Calculated properties

With r2SCAN+SOC, we obtain for Mg substituting for Si in C54 TiSi2 in Fddd (1 in 24) an electronic DOS in a window of about ±0.4 eV centered on the Fermi energy of 0.392 states/eV per atom.
Calculations on neutral antisite nickel on the zirconium sublattice (next to 5 As, 1 Ni and 4 Pd) in monoclinic Zr3Pd3NiAs4 in Pm (33-atom host supercell) with HISS yield an electronic DOS in a window of about ±0.4 eV centered on the Fermi energy of 0.265 states/eV per atom.
With WC, we obtain for a gold atom occupying a platinum lattice site in rhombohedral SrCaPtAl in R3m (dopant: Au, 14.3%) an electronic DOS in a window of about ±0.4 eV centered on the Fermi energy of 0.759 states/eV per atom.
With vdW-DF-C09, we obtain for a cobalt atom occupying an iridium lattice site in tetragonal LaCuIrGe2 in I-4m2 (site fraction 1/5) an electronic DOS in a window of about ±0.4 eV centered on the Fermi energy of 0.661 states/eV per atom, a spin polarization near the Fermi level of -7.83 %, a total spin magnetic moment of the cell of 1.393 μB and a maximum site-projected spin moment of 1.015 μB.